We ran MS0 on H4PbNCl3 (R3) (at 12 GPa) and found that its atomic volume is 14.2 Å³ per atom.

We ran DFT-PBEsol on monoclinic Ba₂SeS₂ (C2/m) and found that its volumetric mass density is 4.645 g/cm3, its average nearest-neighbour interatomic distance is 2.780 Å, its a-axis lattice constant is 7.999 Å, its b-axis length is 5.960 Å, its c is 6.364 Å and its ∠(a, c) of the conventional cell is 100.2 °.